Calculated properties

Formula & Symmetry & Case & Method & Volume per atom [Å3/atom] \\
\hline
Cd$_{4}$SSe$_{2}$Te & R3m, no. 160 & +2% biaxial strain in the (10-10) plane & r2SCAN+SOC & 30.0 \\